[HSE06 hybrid DFT] Zr3AlN in #63, +3% [001] uniaxial strain, lateral dimensions fixed: DOS near E_F (about ±0.2 eV) = 0.376 states/eV per atom, E(ε) − E(0) = 12.30 meV/atom, σ (uniaxial, tension positive) = 7.226 GPa
[r2SCAN meta-GGA] NiCu2Sn4 in R-3m: DOS near E_F (about ±0.2 eV) = 0.378 states/eV per atom
[r2SCAN meta-GGA] fcc Pt: DOS near E_F (about ±0.2 eV) = 1.746 states/eV per atom, average band velocity magnitude at E_F = 4.385 10⁵ m/s, G_VRH = 49.88 GPa, VRH Young's modulus = 141.0 GPa, elastic tensor component C11 = 330.3 GPa, elastic tensor component C12 = 243.9 GPa; vs experimental value: shear modulus 64 GPa (fcc), Young's modulus 167 GPa (thin rod), C11 346.7 GPa (single crystal, 300 K), C12 250.7 GPa (single crystal, 300 K)
[MS1] Au2NiIn in #139: DOS near E_F (about ±0.2 eV) = 0.475 states/eV per atom, average band velocity magnitude at E_F = 7.806 10⁵ m/s
[PBEsol+SOC] Ru6BSi2 in #189: DOS near E_F (about ±0.2 eV) = 0.783 states/eV per atom
[WC] NiAu2 in C2/m, at 16 GPa: DOS near E_F (about ±0.2 eV) = 0.773 states/eV per atom, spin polarization P close to the Fermi level = -33.52 %, largest local spin magnetic moment μ_spin = 0.248 μ_B
[optPBE-vdW] Ba4Se3 in #12, using the Sr4Se3 cell parameters: DOS near E_F (about ±0.2 eV) = 0.606 states/eV per atom
[DFT (PBEsol)] V3Ta2Al in #123: DOS near E_F (about ±0.2 eV) = 0.963 states/eV per atom, G_VRH = 64.59 GPa, VRH Young's modulus = 172.9 GPa, elastic tensor component C11 = 263.1 GPa, elastic tensor component C12 = 151.4 GPa, elastic tensor component C13 = 123.6 GPa